Calculated properties

PET-OMAD-S (machine-learned potential) gives Au2CuSn4 in R-3m a bulk modulus of 76 GPa.
SG4 predicts that tetragonal SrLaN in P4/nmm (remark: without LO-TO splitting) has a highest phonon wavenumber at q = 0 (without LO–TO splitting) of 386 cm^-1.
HSE06 hybrid DFT predicts that hexagonal Ni₇Pd₂ in P-62m (remark: doubtful: the cell isn't fully relaxed) has a ΔHf of -0.04 eV/atom.
DD-RSH-CAM gives trigonal CaTiAs₂O₈ in P-3 a theoretical E_gap of 5.39 eV.
GGA-PBEsol predicts that monoclinic RbKLiP in P2₁/m has an atomic volume of 29.3 Å³/atom.
r2SCAN meta-GGA predicts that tetragonal Sr₂Ca₂Sb₂Se in I4/mmm (keeping the Ba₂Ca₂Sb₂Se lattice) has an electron band mass of 0.31 m₀.
SevenNet-0 (machine-learned potential) predicts that rhombohedral Ti₂RhAl₂ in R3m has a C11 of 144.6 GPa, a C12 of 95.88 GPa, a C13 of 105.3 GPa, a C33 of 261.6 GPa and a C44 of 18.15 GPa.
DFT-LDA predicts that hexagonal Sc₂PBi in P6₃/mmc has a density of electronic states g(E) within roughly 0.2 eV on either side of the Fermi level of 0.525 states/eV per atom, a Hill-averaged shear modulus GH of 29.75 GPa, a Hill-averaged Young's modulus of 80.16 GPa, a C11 of 100.9 GPa, a C12 of 75.55 GPa and a C13 of 76.65 GPa.